tetragonal W$_3$Ag$_2$Ni (P4/mmm)
functional: DFT-LDA
N(E) within ~0.2 eV of E$_F$: 0.763 states/eV per atom

tetragonal Ni$_6$InSb (P4/mmm)
functional: PET-OMat-S (machine-learned potential)
isotropic shear modulus μ (Hill approximation): 73.32 GPa
aggregate Young's modulus Y (VRH): 192.0 GPa
elastic modulus C$_{11}$: 237.0 GPa
elastic modulus C$_{12}$: 135.6 GPa
elastic modulus C$_{13}$: 131.8 GPa
elastic modulus C$_{33}$: 237.0 GPa

monoclinic CsRbAgBi (P2$_1$/m)
functional: r2SCAN meta-GGA
electron effective mass: 0.20 m_0

tetragonal Pt$_5$Pd$_2$Zn (I4/mmm), +1.2% biaxial strain in the (100) plane
functional: PET-OMAD-S (machine-learned potential)
ΔE vs. the undeformed cell: 2.432 meV atom⁻¹
average in-plane stress (tensile positive): 2.147 GPa